{"formula": "Sr2ZrO4 (strontium zirconium oxide)", "sg": "Pbam, no. 55", "case": "As dopant on an O site (As(O)) (5-fold site), 1 of 16 replaced", "xc": "DFT (r2SCAN)", "net magnetic moment of the simulation cell (spin only) [μB]": 1, "largest on-site spin moment [μB]": 0.509}
{"formula": "GeSiSn2", "sg": "I-42d, no. 122", "case": "neutral Ge vacancy defect (v(Ge)), supercell size: 32 atoms, reference: pure elements", "xc": "DFT (LDA)", "remark": "doubtful: it includes the strain energy of another functional's geometry", "E_form [eV]": 1.85}
{"formula": "C3Hf6N4Zr", "sg": "C2/m, no. 12", "case": "neutral Hf vacancy defect (v(Hf)) (next to 6 C), 42-atom supercell", "xc": "DFT (r2SCAN)", "mean radial displacement of the defect's first coordination shell (positive outward) [Å]": 0.122, "maximum host-atom displacement Δr_max [Å]": 0.126}
{"formula": "TaNbNi10 intermetallic", "sg": "P-1, no. 2", "xc": "PET-OMat-S (machine-learned potential)", "bulk modulus K [GPa]": 201}
{"formula": "SrPd2Au4 intermetallic", "sg": "I4/mmm, no. 139", "case": "(100) facet, film 7.0 angstroms in thickness", "xc": "DFT-PBEsol", "remark": "doubtful", "electronic density of states near the Fermi level (within about 0.2 eV) [states/eV per atom]": 0.359}
{"formula": "Al3As2P", "sg": "Imm2, no. 44", "case": "Ti dopant on an Al site (Ti(Al)) (next to 2 As and 2 P), 1 of 15 replaced", "xc": "DFT-PBEsol", "net magnetic moment of the simulation cell (spin only) [μB]": 1, "largest on-site spin moment [μB]": 0.656}
{"formula": "MgV4GaC2 (magnesium vanadium gallium carbide)", "sg": "P-6m2, no. 187", "case": "neutral C vacancy defect (Va(C)), 32-atom supercell", "xc": "BEEF-vdW", "electronic density of states near the Fermi level (within about 0.4 eV) [states/eV per atom]": 0.784}
{"formula": "Ni2V2O7 (nickel vanadium oxide)", "sg": "C2/c, no. 15", "xc": "r²SCAN+rVV10", "remark": "not the ground state", "net spin moment [Bohr magnetons per atom]": 0.36}
{"formula": "BaNi2Sn2O7 (barium nickel tin oxide)", "sg": "I4/mmm, no. 139", "case": "neutral O vacancy defect (v(O)) (3-fold site), 24-atom supercell", "xc": "DFT-PBEsol", "remark": "not the ground state", "electronic density of states near the Fermi level (within about 0.4 eV) [states/eV per atom]": 0.232, "spin polarisation of the electronic states near the Fermi level [%]": -19.80, "net magnetic moment of the simulation cell (spin only) [μB]": 6.706, "largest on-site spin moment [μB]": 1.517}
{"formula": "CoCuF8FeSr", "sg": "Cmm2, no. 35", "xc": "DFT (r2SCAN)", "net spin moment [Bohr magnetons per atom]": 0.67}
{"formula": "Pd3CuIn2 intermetallic", "sg": "P4/mmm, no. 123", "case": "(110) facet, film 9.2 angstroms in thickness", "xc": "rev-vdW-DF2", "theoretical band-gap energy [eV]": 0.00}
{"formula": "Ta2W2MoSi10 (tantalum tungsten molybdenum silicide)", "sg": "Fmm2, no. 42", "case": "neutral antisite Mo on the Ta sublattice (Mo(Ta)) (site 1 of 2), supercell size: 45 atoms, reference: pure elements", "xc": "DFT (r2SCAN)", "E_form [eV]": -0.20}
{"formula": "VNi3", "sg": "Pmmn", "case": "(100) surface, 4.0 Å film", "xc": "DFT (r2SCAN)", "average nearest-neighbor distance ⟨dNN⟩ [Å]": 2.333, "vertical distance between the film's topmost and bottommost nuclei [Å]": 2.072, "separation of the closest pair of atoms [Å]": 2.325}
{"formula": "AlVO4", "sg": "P2/c", "case": "Ge substituting for Al, 1 in 4", "xc": "DD-RSH-CAM", "theoretical maximum gap around the Fermi energy [eV]": 3.909, "theoretical occupied-unoccupied gap [eV]": 3.909, "net magnetic moment of the simulation cell (spin only) [μB]": 1, "largest on-site spin moment [μB]": 1.010}
{"formula": "MoNiAu2 intermetallic", "sg": "P4mm, no. 99", "case": "neutral antisite Mo on the Ni sublattice (Mo(Ni)), supercell size: 32 atoms, reference: pure elements", "xc": "hybrid DFT (HSE06)", "remark": "doubtful: it includes the strain energy of another functional's geometry", "E_form [eV]": 0.01}
{"formula": "CrIr2Pd intermetallic", "sg": "R-3m, no. 166", "case": "(11-20) facet, film 13.4 angstroms in thickness", "xc": "DFT (r2SCAN)", "γ_surf [J/m2]": 2.66}
{"formula": "(11-20) Al4As4SeZn surface", "sg": "R3m, no. 160", "case": "film 8.0 angstroms in thickness", "xc": "DFT (r2SCAN)", "electron affinity (EA) [eV]": 4.02}
{"formula": "SiTe3Y", "sg": "P-31m, no. 162", "case": "freestanding sheet, 1-layer", "xc": "rVV10", "formation energy per atom [eV per atom]": -0.62}
{"formula": "LaSc3Al8 intermetallic", "sg": "P3m1, no. 156", "case": "neutral Sc vacancy defect (v(Sc)) (next to 12 Al, 1 La and 3 Sc), supercell size: 36 atoms, reference: pure elements", "xc": "hybrid DFT (HSE06)", "remark": "doubtful: it includes the strain energy of another functional's geometry", "E_form [eV]": 2.77}
{"formula": "TiZnGa intermetallic", "sg": "P-6m2, no. 187", "case": "neutral antisite Ga on the Ti sublattice (Ga(Ti)), supercell size: 36 atoms, reference: pure elements", "xc": "MACE-MPA-0 (machine-learned potential)", "E_form [eV]": 1.40}
{"formula": "Mo4SSe7", "sg": "R3m, no. 160", "case": "freestanding sheet, 2 monolayers", "xc": "SevenNet-l3i5+D3(BJ) (machine-learned potential)", "cleavage energy [J/m2]": 0.54}
{"formula": "Al2AsIn3P4", "sg": "Imm2, no. 44", "xc": "hybrid DFT (HSE06)", "V/N [Å^3/atom]": 24.0}
{"formula": "CaY2Au3 intermetallic", "sg": "P4/mmm, no. 123", "case": "Ni dopant on an Au site (Ni(Au)) (14-fold site), 1 of 12 replaced", "xc": "DFT (r2SCAN)", "electronic density of states near the Fermi level (within about 0.4 eV) [states/eV per atom]": 0.571}
{"formula": "Li2CdSb (lithium cadmium antimonide)", "case": "slab cut parallel to the (110) plane, approximately 7 Å thick, with Tl on the outermost Cd sites", "xc": "DFT-PBEsol", "remark": "doubtful: the k-mesh, or the interpolation on it, may be too coarse", "vacuum work function [eV]": 3.77}